First-principles data

crystal & symmetry & system & functional & remark & result \\
\hline
Ge$_{2}$BiSbS$_{5}$ & R3m & neutral Li interstitial, 36-atom supercell, referenced to the pure elements & PET-OMat-S (machine-learned potential) & doubtful: it includes the strain energy of another functional's geometry & formation enthalpy -1.73 eV \\
C2/c clinoferrosilite (FeSiO$_{3}$) & - & (001) face, 7.5 Å thick & LDA & - & largest local spin magnetic moment μ$_{spin}$ 3.756 μ_B \\
NiS & Fm-3m & (001) surface, 11.6 Å film & GGA-PBE & - & N(E$_{F}$) 0.918 states/eV per atom \\
MnO2 & P42nm & P substituting for O, 1 in 24 & GGA-PBE & - & net μ$_{spin}$ per cell 3 μ_B; largest local spin magnetic moment μ$_{spin}$ 2.898 μ_B \\
RuFe & - & (110) film, about 8 Å thick, with Os for the outermost Ru & PBE+rVV10L & - & magnetic moment 1.23 μB/atom \\
SnSeS & P1 & sheet, 1 layer & MACE-MPA-0+D3(BJ) (machine-learned potential) & - & cleavage energy E$_{cl}$ 0.37 J/m2 \\
Ca12N4AsP3 & Pm & - & rev-vdW-DF2 & - & harmonic mean of the directional hole effective masses 0.396 m_0 \\
Mo$_{5}$Ti & P2/m & - & WC & - & calculated E$_{gap}$ 0.00 eV \\
Ge7Si5 & Cm & - & GFN1-xTB (tight binding) & - & bulk modulus B 75 GPa \\
ScLiTe$_{4}$ & P2$_{1}$/c & (001) face, 10.4 Å thick & GGA-PBE & doubtful: it includes the strain energy of another functional's geometry & specific surface energy 0.26 J/m2 \\
CuRb$_{5}$Se$_{3}$ & P31m & Sb atom occupying a Se lattice site, 1 out of 9 & PBE+D3(BJ) & - & net μ$_{spin}$ per cell 1 μ_B; largest local spin magnetic moment μ$_{spin}$ 0.481 μ_B \\
GaBNP & P$\bar{6}$m2 & O atom occupying a N lattice site, x_O = 11.1% & PBE+D3(BJ) & - & a 3.202 angstrom; avg. dopant–NN distance (3 neighbors) 1.913 angstrom \\